Compound  Space group  System  Theory  Remark  Result
Zr3C2N  P-3m1  -  r2SCAN+SOC  -  DOS near EF (about ±0.2 eV) 0.167 states/eV per atom
Nb₂WS₄Se₂  Cm  2D form, number of layers: 1  r2SCAN+D3(BJ)  -  DOS near EF (about ±0.2 eV) 0.640 states/eV per atom
Sc₂Au₃Ag  -  (110) thin film, about 12 Å thick, with copper in place of the outermost silver  DFT-HSE06  -  DOS near EF (about ±0.2 eV) 0.449 states/eV per atom
CaNi₄Si₂(001) slab  P4₂/mnm  9.0 Å thin film  DFT-PBEsol  -  DOS near EF (about ±0.2 eV) 0.688 states/eV per atom
Y₃Pt₂AuZn₃  -  (101̄0) thin film, with a thickness of about 13 Å  DFT-PBEsol  -  DOS near EF (about ±0.2 eV) 0.705 states/eV per atom
Au₈ZnAl₂(001) slab  P1̄  6.6 Å thin film  DFT-HSE06  -  DOS near EF (about ±0.2 eV) 0.244 states/eV per atom
CrB-type strontium monogermanide(001) slab  -  10.3 Å thin film  DFT-r2SCAN  -  DOS near EF (about ±0.2 eV) 0.329 states/eV per atom
AlB2-type BaGa₂(112̄0) slab  P6/mmm  4.4 Å thin film  TM  doubtful  DOS near EF (about ±0.2 eV) 0.514 states/eV per atom
MgZr3N4  I4/mmm  (100) surface, 6.8 Å film  HISS  -  DOS near EF (about ±0.2 eV) 0.127 states/eV per atom
Hf2VS4Se2  C2/m  sheet, 2 layers  optB86b-vdW  -  DOS near EF (about ±0.2 eV) 0.480 states/eV per atom; spin polarization ratio near the Fermi energy 92.66 %; largest single-site spin moment (m_max) 1.086 Bohr magnetons
BaPtSi₃  I4mm  -  DFT-PBEsol  -  DOS near EF (about ±0.2 eV) 0.332 states/eV per atom
Pt₃Cu₄(001) slab  C2/m  12.2 Å thin film  DFT-PBEsol  -  DOS near EF (about ±0.2 eV) 0.605 states/eV per atom